DFT results

| compound | symmetry | method | result |
|---|---|---|---|
| Sr4Rh3C5 | C2/m | r²SCAN | plasma energy ħω_p 1.95 eV; square root of the mean-square Fermi velocity 3.40 ×10⁵ m/s; product of electrical resistivity ρ and carrier mean free path λ 47.4 ×10⁻¹⁶ Ω m²; minimum plasma energy ħω_p 0.35 eV; ħω_p (max) 3.07 eV; resistivity–mean free path product along the best axis 19.8 ×10⁻¹⁶ Ω m² |
| C12H8N6O2S | C2/c | r2SCAN+rVV10 shifted to the HSE06 gap | long-wavelength refractive index 1.87; electronic dielectric constant 3.48; index of refraction at 589 nm 1.93; long-wavelength Δn 0.297; Δn(589 nm) 0.332; constringence 17 |
| ZrFeCoSn | F-43m | r²SCAN | average Bader charge of Zr 1.35 e; average Bader charge of Fe -0.51 e; average Bader charge of Co -0.59 e; average Bader charge of Sn -0.26 e |
| VRh3Al2 | P4/mmm | r²SCAN | distance between the nearest rhodium and aluminum atoms 2.55 Å; distance between the nearest vanadium and rhodium atoms 2.68 Å |